We ran r2SCAN meta-GGA on BiO$_4$Ta in Pnna, orthorhombic and found that its mass density is 9.06 g/cm³, its decomposition energy (negative if stable) is -32 meV atom⁻¹ and its cohesion energy is 6.03 eV atom⁻¹. Measurements on BiO4Ta (phase not stated) find a density of 9.149 g/cm³ (from XRD lattice parameters).
We ran r2SCAN+rVV10 on BiSbTe$_3$ in R3m, rhombohedral and found that its mass density is 6.98 g/cm³, its decomposition energy (negative if stable) is 4 meV atom⁻¹ and its cohesion energy is 2.77 eV atom⁻¹.
We ran r2SCAN meta-GGA on AsRh$_3$Sc in I4mm, tetragonal and found that its mass density is 8.65 g/cm³, its decomposition energy (negative if stable) is 175 meV atom⁻¹, its cohesion energy is 5.28 eV atom⁻¹ and its electronic DOS g(E$_F$) is 0.47 per eV per atom.
We ran r2SCAN meta-GGA on GdNaO$_2$ in R$\bar{3}$m, rhombohedral and found that its mass density is 6.17 g/cm³, its decomposition energy (negative if stable) is 22 meV atom⁻¹ and its cohesion energy is 5.63 eV atom⁻¹.
We ran r2SCAN meta-GGA on orthorhombic AgAlO$_2$ and found that its mass density is 5.44 g/cm³, its decomposition energy (negative if stable) is 83 meV atom⁻¹ and its cohesion energy is 5.13 eV atom⁻¹.
We ran r2SCAN meta-GGA on KPRu in P4/nmm, tetragonal and found that its mass density is 3.37 g/cm³, its decomposition energy (negative if stable) is -58 meV atom⁻¹, its cohesion energy is 4.18 eV atom⁻¹ and its electronic DOS g(E$_F$) is 0.35 per eV per atom.
We ran r2SCAN meta-GGA on ordered Mg$_{0.9375}$Zn$_{0.0625}$ in P$\bar{6}$m2, hexagonal and found that its mass density is 2.04 g/cm³, its decomposition energy (negative if stable) is 19 meV atom⁻¹, its cohesion energy is 1.69 eV atom⁻¹ and its electronic DOS g(E$_F$) is 0.34 per eV per atom.
When ClSe$_{12}$Te$_4$Zn$_{16}$ in R3m, rhombohedral (no spin) is calculated with r2SCAN+rVV10, the mass density is 5.36 g/cm³, the cohesion energy is 2.80 eV atom⁻¹ and the electronic DOS g(E$_F$) is 0.255 per eV per atom.
We ran r2SCAN meta-GGA on PtSbSn in P2/m, monoclinic and found that its mass density is 10.17 g/cm³, its decomposition energy (negative if stable) is 22 meV atom⁻¹, its cohesion energy is 4.30 eV atom⁻¹ and its electronic DOS g(E$_F$) is 0.46 per eV per atom.
We ran r2SCAN meta-GGA on Mg$_{32}$Rh$_{31}$Si$_{32}$Ti in Cm, monoclinic and found that its mass density is 5.52 g/cm³, its decomposition energy (negative if stable) is 16 meV atom⁻¹, its cohesion energy is 4.66 eV atom⁻¹ and its electronic DOS g(E$_F$) is 0.37 per eV per atom.
We ran r2SCAN meta-GGA on Cu$_2$SnZr in P6$_3$/mmc, hexagonal and found that its mass density is 8.31 g/cm³, its decomposition energy (negative if stable) is 15 meV atom⁻¹, its cohesion energy is 4.48 eV atom⁻¹ and its electronic DOS g(E$_F$) is 0.17 per eV per atom.
We ran r2SCAN meta-GGA on SrNdNi2Ge4 in Amm2 and found that its mass density is 6.96 g/cm³, its decomposition energy (negative if stable) is 0 meV atom⁻¹ and its electronic DOS g(E$_F$) is 0.41 per eV per atom.
When Mg$_2$TlZr in P4/mmm, tetragonal is calculated with r2SCAN meta-GGA, the mass density is 6.62 g/cm³, the decomposition energy (negative if stable) is -37 meV atom⁻¹, the cohesion energy is 2.95 eV atom⁻¹ and the electronic DOS g(E$_F$) is 0.40 per eV per atom.
When Cu2InBSe4 in I-4 is calculated with r2SCAN meta-GGA, the mass density is 5.74 g/cm³, the decomposition energy (negative if stable) is 51 meV atom⁻¹ and the cohesion energy is 3.66 eV atom⁻¹.
We ran GGA-PBEsol on rutile O$_2$Ru and found that its mass density is 7.17 g/cm³, its decomposition energy (negative if stable) is -193 meV atom⁻¹ and its electronic DOS g(E$_F$) is 0.57 per eV per atom. When O2Ru (P42/mnm) is measured, the density is 6.97 g/cm³ (tetragonal, relative density).
We ran r2SCAN+rVV10 on F$_3$GeTl in P1, triclinic and found that its mass density is 5.75 g/cm³, its decomposition energy (negative if stable) is 111 meV atom⁻¹ and its cohesion energy is 3.95 eV atom⁻¹.
We ran r2SCAN meta-GGA on Ba2GaAl in Cmcm and found that its mass density is 4.90 g/cm³, its decomposition energy (negative if stable) is 39 meV atom⁻¹, its cohesion energy is 2.97 eV atom⁻¹ and its electronic DOS g(E$_F$) is 0.84 per eV per atom.
We ran r2SCAN meta-GGA on CTeZr$_2$ in P6$_3$/mmc, hexagonal and found that its mass density is 7.33 g/cm³, its decomposition energy (negative if stable) is -29 meV atom⁻¹, its cohesion energy is 6.37 eV atom⁻¹ and its electronic DOS g(E$_F$) is 0.21 per eV per atom.
We ran r2SCAN meta-GGA on Ni$_{21}$P$_6$Pb$_2$ in Fm$\bar{3}$m, cubic (no spin) and found that its mass density is 8.99 g/cm³, its cohesion energy is 4.61 eV atom⁻¹ and its electronic DOS g(E$_F$) is 0.156 per eV per atom.
We ran HSE06 hybrid DFT on InLa$_7$O$_{48}$Y$_{24}$ in R$\bar{3}$, rhombohedral and found that its mass density is 5.35 g/cm³ and its decomposition energy (negative if stable) is 27 meV atom⁻¹.
We ran r2SCAN meta-GGA on Ag$_7$Al$_8$NaS$_{16}$ in I$\bar{4}$, tetragonal (no spin) and found that its mass density is 3.66 g/cm³ and its cohesion energy is 4.00 eV atom⁻¹.
We ran r2SCAN+U+rVV10 on MnAl2O4 spinel in Fd-3m and found that its mass density is 4.18 g/cm³ and its decomposition energy (negative if stable) is -27 meV atom⁻¹. Experiment gives it a density of 4.04 g/cm³ (galaxite, natural mineral).
When ErNbN2 in Pnma is calculated with r2SCAN meta-GGA, the mass density is 9.71 g/cm³, the decomposition energy (negative if stable) is 47 meV atom⁻¹ and the electronic DOS g(E$_F$) is 0.17 per eV per atom.
We ran r2SCAN meta-GGA on CaNb3O6 in Immm and found that its mass density is 5.65 g/cm³, its decomposition energy (negative if stable) is 12 meV atom⁻¹ and its cohesion energy is 6.72 eV atom⁻¹.
When Ga$_2$Sr in P6/mmm, hexagonal is calculated with r2SCAN meta-GGA, the mass density is 4.90 g/cm³, the decomposition energy (negative if stable) is -55 meV atom⁻¹, the cohesion energy is 3.09 eV atom⁻¹ and the electronic DOS g(E$_F$) is 0.38 per eV per atom.
When B2 LaMg is calculated with r2SCAN+rVV10, the mass density is 4.36 g/cm³, the cohesion energy is 3.14 eV atom⁻¹ and the electronic DOS g(E$_F$) is 1.042 per eV per atom.
We ran r2SCAN meta-GGA on P$_3$Sr in C2/m, monoclinic and found that its mass density is 3.32 g/cm³, its decomposition energy (negative if stable) is -29 meV atom⁻¹ and its cohesion energy is 3.78 eV atom⁻¹.
When In$_{24}$IrO$_{72}$Si$_{23}$ in C2, monoclinic is calculated with r2SCAN meta-GGA, the mass density is 4.88 g/cm³, the decomposition energy (negative if stable) is 125 meV atom⁻¹ and the cohesion energy is 5.45 eV atom⁻¹.
When LiLaSb in P4/nmm is calculated with r2SCAN+rVV10, the mass density is 5.70 g/cm³, the decomposition energy (negative if stable) is -2 meV atom⁻¹, the cohesion energy is 3.96 eV atom⁻¹ and the electronic DOS g(E$_F$) is 0.42 per eV per atom.
We ran r2SCAN+rVV10 on downeyite (O$_2$Se) and found that its mass density is 4.24 g/cm³, its decomposition energy (negative if stable) is -198 meV atom⁻¹ and its cohesion energy is 3.55 eV atom⁻¹. Experiment gives it a density of 4.161 g/cm³ (selenolite, tetragonal, 299 K, X-ray diffraction).
We ran r2SCAN meta-GGA on NbPdTi$_2$ in P4/mmm, tetragonal and found that its mass density is 7.47 g/cm³, its decomposition energy (negative if stable) is 16 meV atom⁻¹, its cohesion energy is 5.30 eV atom⁻¹ and its electronic DOS g(E$_F$) is 0.78 per eV per atom.
When AsCrLaO in P4/nmm, tetragonal is calculated with r2SCAN meta-GGA, the mass density is 6.19 g/cm³, the decomposition energy (negative if stable) is -24 meV atom⁻¹, the cohesion energy is 5.31 eV atom⁻¹ and the electronic DOS g(E$_F$) is 0.51 per eV per atom.